Computed values

- rhombohedral KCmTe2 (R-3m): r2SCAN+rVV10 shifted to the HSE06 gap calculated onset above band gap 0.12 eV, onset of direct absorption at 10 per μm 2.78 eV, direct absorption at 589 nm 0.99 per μm, efficiency of an ideal solar cell 0.5 μm thick by direct absorption 19.6 %
- monoclinic InSb3Te6 (P2_1/m): r2SCAN+rVV10 shifted to the HSE06 gap calculated onset above band gap 0.36 eV, onset of direct absorption at 10 per μm 0.99 eV, direct absorption at 589 nm 57 per μm, efficiency of an ideal solar cell 0.5 μm thick by direct absorption 5.8 %
- BiGaSe3 (Ama2): r2SCAN+rVV10 shifted to the HSE06 gap calculated onset above band gap 0.36 eV, onset of direct absorption at 10 per μm 2.59 eV, direct absorption at 589 nm 0.65 per μm, efficiency of an ideal solar cell 0.5 μm thick by direct absorption 16.5 %
- Bi2CuInSe5 (Cmc21): r2SCAN+rVV10 shifted to the HSE06 gap calculated onset above band gap 0.49 eV, onset of direct absorption at 10 per μm 1.86 eV, direct absorption at 589 nm 25 per μm, efficiency of an ideal solar cell 0.5 μm thick by direct absorption 18.2 %